NaBa4Sb3O12 (space group Im-3m, #229), (100) face, outermost layer half a layer of Ba4O2, subsurface O, from the bulk band edges; r2SCAN; electron affinity: 1.7 eV
ordered GeSe0.25S0.75 (space group Pm, #6), (103) face, outermost layer S (out of GeSeS), subsurface Ge, Ge, half a layer of S and GeSeS, from the bulk band edges; r2SCAN+rVV10; electron affinity: 4.1 eV
NiAs-type BaO (space group P63/mmc), (11-24) surface, ending in BaO over BaO, from the bulk band edges; r2SCAN; electron affinity: 0.4 eV; vs observed: BaO (Fm-3m): electron affinity = 1 eV (single crystal, approximate value, optical)
NaInS2 (space group R-3m, #166), (10-14) face, outermost layer S, subsurface NaIn, from the bulk band edges; r2SCAN; electron affinity: 3.4 eV
Rb2CuBr3 (space group Pnma, #62), (001) face, outermost layer Rb, subsurface Br, from the bulk band edges; HSE06; electron affinity: 0.5 eV
MgZn3Se4 (space group P-43m), (110) surface, ending in Zn2Se2 over MgZnSe2, from the bulk band edges; r2SCAN; electron affinity: 4.1 eV
thortveitite-type Mn2P2O7 (space group C2/m), (010) surface, ending in Mn over 2 O, from the bulk band edges; HSE06; electron affinity: 1.1 eV
orthorhombic perovskite scandium chromite, (001) face, outermost layer 2 O, subsurface O, from the bulk band edges; HSE06; electron affinity: 2.1 eV
holmium ferrite perovskite, (121) face, outermost layer O, subsurface 2 O, O and O, from the bulk band edges; r2SCAN+U (remark: 4f levels left out); electron affinity: 3.9 eV
Sr14Al8Ge3 (space group R-3, #148), (01-12) face, outermost layer 2 Sr, subsurface Al, from the bulk band edges; HSE06; electron affinity: 2.6 eV
CuGaSiSe4 (space group I-4), (100) surface, ending in half a plane of Se over CuGaSi, from the bulk band edges; r2SCAN; electron affinity: 4.2 eV
zinc-blende InP (space group F-43m), (100) surface, ending in half a plane of In over P, from the bulk band edges; r2SCAN+rVV10; electron affinity: 3.9 eV; vs observed: electron affinity = 4.3 eV ((100) face, cleaned and annealed surface, UV photoemission)
SnSO4 (tin(II) sulfate) (space group P-1, #2), (010) face, outermost layer O, subsurface O and Sn, from the bulk band edges; HSE06; electron affinity: 1.9 eV
monticellite (calcium magnesium orthosilicate) (space group Pnma, #62), (110) face, outermost layer SiO, subsurface 2 O and O, from the bulk band edges; HSE06; electron affinity: 1.2 eV
Y2Ge2O7 (space group P43212), (001) surface, ending in half a plane of Y2Ge2O2 over O, from the bulk band edges; HSE06; electron affinity: 1.4 eV
AgAuF4 (space group I4/mcm), (100) surface, ending in 2 F over AgAu, from the bulk band edges; HSE06; electron affinity: 5.5 eV
Ba3AlO4F (space group Pnma, #62), (100) face, outermost layer O, subsurface Ba, from the bulk band edges; HSE06; electron affinity: -0.3 eV
NdPO4 (neodymium orthophosphate) (space group P6222, #180), (11-20) face, outermost layer half a layer of O, subsurface half a layer of O, half a layer of Nd2P2, half a layer of O, 2 O, half a layer of O and NdP, from the bulk band edges; HSE06 (remark: 4f levels left out); electron affinity: 1.6 eV
ordered Cd0.8Zn0.2S (space group R3m, #160), (11-20) face, outermost layer Cd4ZnS5, subsurface Cd4ZnS5, from the bulk band edges; r2SCAN; electron affinity: 4.5 eV
Al4SnO7 (space group Pmn21, #31), (210) face, outermost layer AlO3, subsurface Al, from the bulk band edges; HSE06; electron affinity: 2.9 eV
R-Nb2O5 (space group C2/m), (001) surface, ending in O over Nb, from the bulk band edges; r2SCAN; electron affinity: 5.9 eV; vs observed: Nb2O5 (phase not stated): electron affinity = 4.25 eV (from conduction band minimum versus vacuum)
CdAl4As4S (space group R3m, #160), (11-20) face, outermost layer CdAl4As4S, subsurface CdAl4As4S, from the bulk band edges; r2SCAN; electron affinity: 3.6 eV
antarcticite (CaCl2·6H2O), (0001) face, outermost layer Cl, subsurface 3 H, from the bulk band edges; r2SCAN+rVV10; electron affinity: 3.1 eV
Cu3PSe2S2 (space group Pmn21, #31), (100) face, outermost layer S, subsurface 2 Cu, from the bulk band edges; HSE06; electron affinity: 4.8 eV
GaBr2 (gallium(II) bromide) (space group Pnna, #52), (100) face, outermost layer Ga, subsurface half a layer of Br and 2 Br, from the bulk band edges; HSE06; electron affinity: 2.8 eV
BiInO3 (bismuth indate) (space group Pnma, #62), (001) face, outermost layer 2 O, subsurface O, from the bulk band edges; r2SCAN; electron affinity: 2.8 eV
CaFe2Si4O12 (space group C2, #5), (11-1) face, outermost layer 0.5 Ca (out of CaO), subsurface O, from the bulk band edges; r2SCAN+U; electron affinity: 4.0 eV
K2TiF6 (potassium hexafluorotitanate(IV)) (space group P-3m1, #164), (01-11) face, outermost layer 2 F, subsurface F, from the bulk band edges; HSE06; electron affinity: 3.4 eV
CdAlSbSe (space group R3m), (11-20) surface, ending in CdAlSbSe over CdAlSbSe, from the bulk band edges; HSE06; electron affinity: 4.1 eV
Sr2SnO4 (distrontium stannate) (space group P42/ncm, #138), (110) face, outermost layer Sr2SnO4, subsurface O, from the bulk band edges; r2SCAN; electron affinity: 1.4 eV
Cu2SO4 (cuprous sulfate) (space group Fddd, #70), (111) face, outermost layer Cu, subsurface O, from the bulk band edges; HSE06; electron affinity: 3.0 eV
AgCd2GaTe4 (space group I-42m), (110) surface, ending in AgGaTe2 over Te, from the bulk band edges; r2SCAN+rVV10; electron affinity: 4.4 eV